amorphous ternary oxide containing indium and zinc in a mole ratio of 1 to 5, O atom (bonded to 4 Zn; 3.88 Å from the defect) at an O vacancy (charge 0; the missing O was bonded to 1 In and 3 Zn; nearest metals Zn at 1.6 Å, Zn at 2.1 Å, Zn at 2.3 Å, In at 2.6 Å and Zn at 3.3 Å) by HSE06 on r²SCAN geometries (remark: such values missed their lab check; a learned potential made the glass) -> ¹⁷O quadrupolar coupling constant C_Q -3.02 MHz
the aqueous cleavage of the Al-P bond of AlCl2(H2O)-PH2 (a cluster model of AlP) by HF, 3 further explicit waters, etchant at 1 mol/L, a path on which the metal first binds the new group by ωB97M-V/SMD//B3LYP-D4 (remark: this method missed its lab check; the metal has fewer neighbors than in many solids, so may react far more easily than its film; the metal may hold too few waters; ωB97M-V's barriers on metals are below measured ones) -> Gibbs free energy barrier at 25 °C (largest rise from the reactants or any preceding minimum) 58.0 kJ mol⁻¹, log10 of the reaction rate per bond in 1/s from the Eyring equation at 25 °C with 1 M etchant 2.6
non-crystalline In–Ga–Zn oxide with [In]:[Ga]:[Zn] = 1:4:1, Zn atom (bonded to 4 O; 3.71 Å from the defect) at an O vacancy (charge 0; the missing O was bonded to 1 In, 1 Ga and 1 Zn; nearest metals In at 2.3 Å, Zn at 2.3 Å, Ga at 2.6 Å, Ga at 2.6 Å and Zn at 3.2 Å) by LAK on r²SCAN geometries (remark: such values missed their lab check; a learned potential made the glass; it may ionize in a larger cell; includes a lasting rearrangement of the glass; the sign means little, as η is near 1) -> ⁶⁷Zn quadrupolar coupling constant C_Q 23.2 MHz
hafnium carbide [Fm3̄m], point defect Mn_Hf by PBEsol on r²SCAN geometries (remark: not checked against measurements) -> Mn impurity formation energy, referenced to bulk Mn and bulk Hf 3.84 eV